At the r2SCAN+rVV10 level, BaS4Sb2 [#14] shows an energy of formation of -1.01 eV/atom. At the r²SCAN level, AlB8Ta3 [#191] shows an energy of formation of -0.49 eV/atom. According to r²SCAN, N3Sc4Si [#194] has an energy of formation of -1.78 eV/atom. According to r²SCAN, Nb8Zn [I4/mmm] has an energy of formation of 0.00 eV/atom.